First-principles data

SiH2I(ads) → SiHI(ads) + H(ads) on the Cu(111) surface by rev-vdW-DF2 (remark: this method missed its lab check) => reaction barrier measured from the adsorbed reactant 0.70 eV
diamond cubic Si, Zr at an interstitial site (Zr_i), charge 0, spin 1, about C3v symmetry, nucleus: Si with 4 Si at 2.33 to 2.49 Å and 1 Zr at 2.82 Å, 2.82 Å from the atom with the most spin, mean of 3 alike by r2SCAN on HSE06 geometries (remark: the ground state is unsure; not fully relaxed; the isotropic part lacks core polarization) => ²⁹Si a_iso 0.71 MHz, anisotropic ²⁹Si hyperfine constant b (A∥ = a + 2b) -2.34 MHz
fluorine in-diffusion at Mo(110), 1.8 F atoms/nm², from its most stable site on the surface to that 2.15 to 4.3 Å deep by RPBE on rescaled rev-vdW-DF2 geometries (remark: not checked against measurements) => zero-point-exclusive overall barrier height 6.24 eV
(0001) facet of a graphite crystal, one impact of a neutral 5 eV Ar atom, 60° off-normal incidence, aimed along a line 1.80 Å from one top-layer C atom and 0.95 Å from another, substrate temperature 0 K, at the instant of maximum force on the projectile by PBEsol on r2SCAN geometries (remark: not checked against measurements; one trajectory, not a mean) => potential energy relative to the slab at rest and the projectile at infinity 0.80 eV
amorphous Al2O3 with 7.2 OH per nm², reaction O-H* + MoCl5 → O-MoCl4* + HCl at a full inhibitor layer of benzotriazole (bound by benzotriazole + OH* → C6H4N3* + H2O; 3.6 per nm²), less one molecule per cell,, 1.11 nm² cell by optB88-vdW//r2SCAN+rVV10 (remark: not checked against measurements; one patch of a glass that a learned potential made; the slab has a lower form) => net reaction energy with reactants and products at infinite separation -1.21 eV
amorphous Si3N4 with 4.3 NH2 and 4.3 NH per nm², reaction N-H* + Ru(EtCp)2 → N-Ru(EtCp)* + EtCpH (Ru(EtCp)2 = bis(ethylcyclopentadienyl)ruthenium) at a full inhibitor layer of acetic acid (bound by AcOH + NH2* → C2H3O2* + NH3; 4.3 per nm²), less one molecule per cell,, 1.16 nm² cell by optB88-vdW//r2SCAN+rVV10 (remark: not checked against measurements; a spectator ligand has slipped on or left its metal; an unconfirmed saddle; its edge-sharing tetrahedra may be unusually reactive; one patch of a glass that a learned potential made; the slab has a lower form) => energy of the transition state with respect to the separated reactants 1.85 eV, activation barrier from the adsorbed state 3.00 eV, ΔE‡ shift of the TS level by the inhibitor (inhibited − uninhibited, best site on each) 0.56 eV
α-cristobalite SiO2(101) slab with single (Q3) silanols at a coverage of 4.9 nm⁻², O atom (bonded to C and Sn; accepting an H bond from O; one of 4 alike) of intact adsorbed Sn(OMe)4, areal coverage of 0.61 per square nanometer by HSE06 ΔSCF on r2SCAN+rVV10 geometries (remark: its lab check passed, but had no case like this) => O 1s XPS binding energy referred to the vacuum level of the surface before adsorption and calibrated to a single measured peak 536.91 eV, ΔE_B(O 1s) relative to the substrate line -1.04 eV
bare Ru(0001), reaction PhSH → S* + C6H5* + H* (in which further bonds part too; PhSH = benzenethiol), 1.01 nm² cell by rev-vdW-DF2//r2SCAN+rVV10 (remark: r2SCAN+rVV10 missed its lab check on barriers) => activation barrier from the adsorbed state 0.51 eV, energy of the transition state with respect to the separated reactants -2.65 eV
wurtzite AlN, P at an interstitial site (P_i), defects of charge -1, no scattering by free electrons or holes, mean over crystal directions by r2SCAN + T-matrix and Boltzmann transport (remark: this method missed its lab check on dopants that give free carriers; the defect's scattering is probably a little low) => concentration of defects at which the phonon thermal conductivity at 300 K falls by 10% 1.5e+18 per cm³, concentration of defects at which the phonon thermal conductivity at 300 K falls by 50% 2.3e+19 per cm³
gas-phase dissociation SiF3(SMe) → SiF2(SMe) + F by r2SCAN-D4//ωB97X-D3(BJ) (remark: not checked against measurements) => bond dissociation energy at 0 K 6.69 eV
pristine rhodium (111) substrate, surface Rh atom (bonded to 9 Rh, and to C of the adsorbate; 0.1 Å above the adsorbate-free surface's top heavy atom) beside the adsorbed product of the step RuCp2 → Ru(C5H5)* + C5H5*, areal coverage of 1.01 per square nanometer by RPBE ΔSCF on r2SCAN+rVV10 geometries (remark: its lab check passed, but had no case like this; the product may have lower forms) => Rh 3d5/2 core-level binding energy relative to E_F (calibrated against one experimental peak) 307.01 eV, ΔE_B(Rh 3d5/2) relative to the substrate line -0.21 eV
a-InGaZnO4 at a low density of 4.75 g/cm³, O atom (bonded to 1 In, 1 Ga and 2 Zn; 3.30 Å from the defect) at an O vacancy (charge +2; the missing O was bonded to 1 In and 2 Ga; nearest metals In at 2.5 Å, Ga at 2.6 Å, Ga at 2.8 Å, Zn at 3.3 Å and Zn at 3.3 Å) by LAK on r2SCAN geometries (remark: such values missed their lab check; a learned potential made the glass; the sign means little, as η is near 1) => ¹⁷O quadrupole coupling C_Q (eQV_zz/h) -2.28 MHz